Simulation summary

Formula  Space group  Method  Remark  Result
Hf4Te5S3  Cm  r2SCAN+rVV10  doubtful: it includes the strain energy of another functional's geometry  formation enthalpy -1.29 eV atom⁻¹
orthorhombic Pd4SiGe3  #25  optB86b-vdW  -  electronic density of states near the Fermi level (within about 0.2 eV) 0.738 states/eV per atom